Computed values

* rocksalt magnesia, Li–Sc defect pair (Li_Mg–Sc_Mg), charge +1, spin 1/2, about Cs symmetry, nucleus: Mg with 6 O at 2.01 to 2.21 Å, 2.21 Å from the atom with the most spin: HSE06 (remark: HSE06, which gave the structure, may spread the hole too far; the isotropic part lacks core polarization) isotropic ²⁵Mg hyperfine coupling a 6.37 MHz, axial ²⁵Mg hyperfine coupling b (A∥ = a + 2b) -0.61 MHz